DFT results

- Ir2PdSi2(100) surface [#127], film thickness 17.5 Å: r²SCAN specific surface energy 2.20 J/m2
- InGaAlAs3(11-20) surface [#156], film thickness 4.1 Å: PBEsol ionization energy 5.35 eV
- Cd2HgTe3(010) surface [#31], film thickness 13.8 Å: HSE06 specific surface energy 0.12 J/m2
- UIrGa5 [#123]: TM N(E) within ~0.4 eV of EF 0.750 states/eV per atom
- Rb2VF2Br4 [I4/mmm], (101) surface, 11.6 Å film: r²SCAN largest atomic spin magnetic moment 0.984 μB
- CaPd2Ag4 [#139], neutral missing palladium atom (v_{Pd}), 28-atom simulation cell: HISS N(E) within ~0.4 eV of EF 0.247 states/eV per atom
- LaW17C18 [R3m]: r²SCAN a-axis lattice constant 8.849 Å, c-axis length 17.14 Å
- ScAgGe(10-10) surface [#189], film thickness 19.7 Å: r²SCAN N(E) within ~0.2 eV of EF 0.317 states/eV per atom
- Sc3RhAu2(110) surface [#123], film thickness 9.3 Å: HSE06 (remark: doubtful) N(E) within ~0.2 eV of EF 0.495 states/eV per atom
- Hf2CoN2(001) surface [#139], film thickness 17.4 Å: HSE06 computed band-gap energy 0.00 eV
- ordered Hf0.75Ti0.25Se2, neutral missing selenium atom (v_{Se}) (site 4 of 4) in a sheet, 36-site supercell, all Δμ = 0 relative to the elemental phases: r²SCAN energy of formation 3.08 eV
- KClF2(11-20) surface [#166], film thickness 13.0 Å: HSE06 ionization energy 7.51 eV
- LaBiO4 [#15]: r²SCAN median energy of optical transitions 7.048 eV
- Pb4Sn3S7 [#44], neutral missing lead atom (v_{Pb}) (site 3 of 4), 28-atom simulation cell: r²SCAN avg. 1NN radial relaxation around the defect (+ outward, − inward) 0.062 Å, largest displacement magnitude among host-lattice atoms 0.363 Å
- TaIr2Cu [#139], neutral tantalum-on-copper antisite defect (Ta_{Cu}), 32-atom simulation cell: PBEsol N(E) within ~0.4 eV of EF 0.513 states/eV per atom
- TiIrP [#157], substitutional sulfur impurity at the phosphorus site (S_{P}) (9-fold site), 1 out of 9: SCAN computed energy gap between occupied and unoccupied states 0.000 eV
- Sb2SnSe5 [P1]: SevenNet-l3i5+D3(BJ) (machine-learned potential) compression modulus 13 GPa
- ZnAl4O7 [C2/c], neutral H interstitial, 48-atom cell, from the pure elements: TM (remark: doubtful: it includes the strain energy of another functional's geometry) energy of formation 2.58 eV
- laitakarite (Bi4Se3), substitutional vanadium impurity at the bismuth site (3-fold site), 1 out of 16: r2SCAN+D3(BJ) (remark: doubtful: the moment doesn't fit the electron count, so bands are partly filled on this k-mesh) net spin magnetisation per cell 3.776 μB, largest atomic spin magnetic moment 2.970 μB
- AlHfNbO6(100) surface [#102], film thickness 4.7 Å: rMS-RPBEl electron affinity χ 3.80 eV
- NiAs-type titanium monoselenide(11-20) surface [#194], film thickness 5.0 Å: PBEsol electron work function 3.87 eV
- Sc5Ge3 [#193]: r2SCAN+D3(BJ) N(E) within ~0.4 eV of EF 0.567 states/eV per atom
- Ca2In4O7N [#8], short dopant–dopant distance: HSE06 (remark: doubtful: it includes the strain energy of another functional's geometry) E_int of the pair (< 0 for attraction) -1.326 eV
- ZrTiV3Ir [#160]: r²SCAN N(E) within ~0.4 eV of EF 0.714 states/eV per atom, shear modulus (VRH average) 77.92 GPa, Young's modulus (Voigt–Reuss–Hill average) 206.0 GPa, mixing enthalpy with respect to R-3m Zr2V3Ir and R-3m Ti2V3Ir 8.403 meV/atom, νH 0.322, polycrystalline P-wave velocity 5.895 km/s